According to r2SCAN+rVV10, lead sulfide (PbS) (P6_3/mmc) has an electron effective mass m_n* (density of states) of 0.54 m_e, a N_c at 300 K of 1e+19 cm⁻³, an energy separation to the next conduction band of 1.55 eV, a m_h of 0.097 m_e, a valence band DOS mass of 0.12 m_e and a VB effective density of states at 300 K of 1e+18 cm⁻³. As measured, PbS (halite, Fm-3m) has a hole mass of 0.1 m_e (density-of-states).

According to r2SCAN+U, Ba3La7Cr7Ti3O30 (P1) has an electron effective mass m_n* (density of states) of 5.2 m_e, a N_c at 300 K of 3e+20 cm⁻³, a gap to the next-higher conduction band in the same spin channel of 0.01 eV, an E_CBM(opposite spin) − E_CBM of 0.03 eV, a m_h of 10 m_e and a valence band DOS mass of 9.2 m_e.

At the r2SCAN+rVV10 level, C10H10Cl4N6Zn (Cmc21) shows an electron effective mass m_n* (density of states) of 16 m_e, a N_c at 300 K of 1.6e+21 cm⁻³, an energy separation to the next conduction band of 0.00 eV, a m_h of 11 m_e, a valence band DOS mass of 12 m_e and a VB effective density of states at 300 K of 9.8e+20 cm⁻³.

According to r2SCAN, Ce2Te7O17Br2 (P2/c) has an electron effective mass m_n* (density of states) of 42 m_e, a N_c at 300 K of 6.8e+21 cm⁻³, an energy separation to the next conduction band of 0.00 eV, a m_h of 1.7 m_e, a valence band DOS mass of 2.9 m_e and a VB effective density of states at 300 K of 1.3e+20 cm⁻³.

According to r2SCAN+rVV10, C3H8ClNO4 (P2_1/c) has an electron effective mass m_n* (density of states) of 1.3 m_e, a N_c at 300 K of 3.8e+19 cm⁻³, an energy separation to the next conduction band of 0.37 eV, a m_h of 9.4 m_e, a valence band DOS mass of 13 m_e and a VB effective density of states at 300 K of 1.2e+21 cm⁻³.

At the r2SCAN+rVV10 level, Rb4AuBr3 (Cmmm) shows an electron effective mass m_n* (density of states) of 1.3 m_e, a N_c at 300 K of 3.8e+19 cm⁻³, an energy separation to the next conduction band of 0.57 eV, a m_h of 4.0 m_e, a valence band DOS mass of 7.4 m_e and a VB effective density of states at 300 K of 5.1e+20 cm⁻³.

According to r2SCAN, Ba3OsO7 (P4/mbm) has an electron effective mass m_n* (density of states) of 2.0 m_e, a N_c at 300 K of 7e+19 cm⁻³, an energy separation to the next conduction band of 0.06 eV, a m_h of 1.6 m_e, a valence band DOS mass of 5.2 m_e and a VB effective density of states at 300 K of 3e+20 cm⁻³.

At the r2SCAN+rVV10 level, Rb2AgNbSe4 (Fddd) shows an electron effective mass m_n* (density of states) of 4.8 m_e, a N_c at 300 K of 2.7e+20 cm⁻³, an energy separation to the next conduction band of 0.00 eV, a m_h of 1.4 m_e, a valence band DOS mass of 2.6 m_e and a VB effective density of states at 300 K of 1e+20 cm⁻³.